{"formula": "PuThTl2Se4", "sg": "No. 10", "xc": "r2SCAN+rVV10", "net spin moment [μB per atom]": 0.00}
{"formula": "neodymium antimonide", "sg": "No. 123", "xc": "r2SCAN+rVV10", "ωp [eV]": 3.97, "Fermi-surface rms average of vF [×10⁵ m/s]": 7.90, "ρ0λ product [×10⁻¹⁶ Ω m²]": 26.6, "smallest principal plasma frequency [eV]": 2.66, "ωp,max [eV]": 5.76, "best-axis ρλ [×10⁻¹⁶ Ω m²]": 14.2}
{"formula": "IrRu2Sc3", "sg": "No. 123", "xc": "r2SCAN", "interband imaginary permittivity ε″ at 3 eV": 12, "interband imaginary permittivity ε″ at 5 eV": 14}
{"formula": "RuIr2Ga3", "sg": "Cmmm", "xc": "r2SCAN", "ΔHf [eV per atom]": -0.46}
{"formula": "OsSe2Cl12", "sg": "No. 43", "xc": "r2SCAN+rVV10", "mean Bader charge on osmium atoms [e]": 1.54, "mean Bader charge on selenium atoms [e]": 1.30, "mean Bader charge on chlorine atoms [e]": -0.35}
{"formula": "Bi4Ag3SrBa2", "sg": "No. 115", "xc": "r2SCAN+rVV10", "Ba 5d partial density of states at the Fermi level per eV per Ba atom": 0.12, "Sr 4d partial density of states at the Fermi level per eV per Sr atom": 0.037, "Ag 4d partial density of states at the Fermi level per eV per Ag atom": 0.033, "Bi 6s partial density of states at the Fermi level per eV per Bi atom": 0.019, "Bi 6p partial density of states at the Fermi level per eV per Bi atom": 0.22}
{"formula": "MnBi2Tl3Te6", "sg": "No. 12", "xc": "r2SCAN+rVV10", "ΔHf [eV per atom]": -0.35}
{"formula": "Ti2YLaO6", "sg": "No. 26", "xc": "r2SCAN+U", "C11 [GPa]": 241, "C12 [GPa]": 121, "C13 [GPa]": 151, "C22 [GPa]": 283, "C23 [GPa]": 151, "C33 [GPa]": 232}
{"formula": "TiNiZnO4", "sg": "No. 91", "xc": "r2SCAN+U", "mean atomic volume [A^3/atom]": 10.6}
{"formula": "BePt4Th2Si3", "sg": "No. 115", "xc": "r2SCAN", "DOS at the Fermi level (SOC included) [per eV per atom]": 0.50}
{"formula": "Y3La4SrTe8", "sg": "No. 166", "xc": "r2SCAN+rVV10", "mean atomic volume [A^3/atom]": 32.1}
{"formula": "BiCaCsF6", "sg": "No. 74", "xc": "r2SCAN", "Cs 5p PDOS per atom integrated over occupied states": 6.0, "barycentre of the filled part of the Cs 5p band referenced to the valence band edge Ev [eV]": -6.61, "Bi 6s PDOS per atom integrated over occupied states": 1.9, "barycentre of the filled part of the Bi 6s band referenced to the valence band edge Ev [eV]": -7.24, "Bi 6p PDOS per atom integrated over occupied states": 0.9, "barycentre of the filled part of the Bi 6p band referenced to the valence band edge Ev [eV]": -4.16}